formula  space group  case  theory  remark  result
CoIn6NiPd4  #139  -  r²SCAN+rVV10  -  enthalpy of formation -0.39 eV atom⁻¹
Ga2Si2O7  C2/m  -1.2% uniaxial strain along [001]  r²SCAN  -  hole conductivity effective mass (directional harmonic mean) 1.597 m_0; E_strained − E_unstrained 1.261 meV per atom; axial stress under uniaxial loading (tensile positive) -3.024 GPa
AsCMo3  #63  -  PET-OMAD-S (machine-learned potential)  -  arithmetic mean of the Voigt and Reuss shear moduli 62.89 GPa; aggregate Young's modulus Y (VRH) 172.0 GPa; Poisson's ratio (Hill) 0.367; longitudinal sound velocity v_l (polycrystalline) 5.671 km/s; v_t (polycrystal) 2.597 km/s; Θ_D (elastic) 367.3 K
orthorhombic NiSiTi  #62  [010]–[001] shear strain: +3.6%  AM05  -  DOS near E_F (about ±0.4 eV) 0.541 states/eV per atom
CaFeNiSi2  #22  -  SevenNet-0 (machine-learned potential)  -  bulk modulus B_0 104 GPa
PtRuTa2  #65  -1.6% [001] uniaxial strain  r²SCAN  -  DOS near E_F (about ±0.2 eV) 0.510 states/eV per atom; E_strained − E_unstrained 2.606 meV per atom; axial stress under uniaxial loading (tensile positive) -3.111 GPa
Pb3ZnSSe3  Amm2  at 1 GPa  r²SCAN  -  volume 27.3 Å^3/atom
Ag3AlF8  #21  -2% [100] uniaxial strain  GGA-PBEsol  -  volume 15.3 Å^3/atom
Al2Mg2Se5  #164  [1-100]–[0001] shear strain: +3%  r²SCAN+D3(BJ)  -  electron effective mass m* 0.21 m_0
CdPbSnTe3  #156  -  PET-OMat-S (machine-learned potential)  -  elastic stiffness c44 15.03 GPa; Poisson's ratio (Hill) 0.336; longitudinal sound velocity v_l (polycrystalline) 2.771 km/s; v_t (polycrystal) 1.378 km/s; Θ_D (elastic) 144.5 K
C3H5NTe2  #2  -  rVV10  -  frequency of the lowest Γ-point optical mode (negative values denote imaginary frequencies) 32.19 cm⁻¹
Mn2CuAu3  Cmmm  -  PET-OMat-S (machine-learned potential)  doubtful: it relaxed to a cell whose proportions differ from the given one's by over 8%  enthalpy of formation -0.06 eV atom⁻¹
Ag2GaMnSe4  #39  -  HSE  -  computed VBM–CBM gap 0.00 eV
Ga4SSeTe2  #6  +2% [010] uniaxial strain  SevenNet-l3i5+D3(BJ) (machine-learned potential)  -  E_strained − E_unstrained -1.499 meV per atom; axial stress under uniaxial loading (tensile positive) 0.888 GPa
BiSc3Te2  #71  -  r²SCAN  -  enthalpy of formation -1.15 eV atom⁻¹
NiZr3  #223  -  AM05  -  DOS near E_F (about ±0.2 eV) 1.299 states/eV per atom